Simulation summary

| formula | symmetry | system | theory | surface energy γ [J m⁻²] |
|---|---|---|---|---|
| BiScTe3 | C2/c | (010) surface | r²SCAN+D4 | 0.30 |
| spinel nickel germanate | - | (311)-oriented surface | r²SCAN+U | 1.84 |
| lanthanum cobaltite (LaCoO₃) | R-3c | (11-20)-oriented surface, spin polarization neglected | r2SCAN meta-GGA | 1.47 |
| niobium nitride (NbN) | R-3m | (01-12)-oriented surface | DFT (PBEsol) | 2.09 |